DFT results

CaB6 (Pm-3m), on the lattice of BaB6 by r²SCAN → mean nearest-neighbour distance 1.941 Å, mean distance between the calcium site and the 24 closest atoms 3.141 Å
Cd2SrK2Te4 (C2/m, No. 12), biaxial ε∥ = -1.6%, (010) plane by GGA-PBEsol → electron band mass 0.18 m0
MnMoCrV (P42/mmc, No. 131) by SevenNet-l3i5 (machine-learned potential) → lowest zone-center optical phonon frequency (negative if imaginary) 130.4 cm⁻¹
RuCu3Ti2 (Cmmm, No. 65) by r²SCAN → Debye temperature ΘD from the average sound velocity 371.8 K